Within PET-OMat-S (machine-learned potential), rhombohedral La2ScFeO6 (R-3, rhombohedral) is found to have a shear modulus (Hill average) of 55.52 GPa, a Young's modulus (Hill average) of 146.3 GPa, an elastic constant C11 of 246.0 GPa, an elastic constant C12 of 113.4 GPa, an elastic constant C13 of 66.22 GPa and an elastic constant C33 of 227.9 GPa. monoclinic Ga4N2PAs (Pm, monoclinic) (biaxial ε∥ = +2.4%, (010) plane) was studied in GGA-PBEsol, where its lattice constant a equals 6.071 Å, its lattice constant b equals 3.460 Å, its lattice constant c equals 6.294 Å, its density equals 5.185 g/cm³, its mean distance to the nearest neighbour equals 2.087 Å and its shortest distance from P to its first shell of neighbours equals 2.265 Å.